Computed values

We ran hybrid DFT (HSE06) on tin on the gallium site in CuAu-ordered GaAlAs2 (chemically ordered alloy) and found that its dNN(Sn–As) at q = +1 is 2.58 Å and its Sn off-site displacement, q = +1 is 0.00 Å.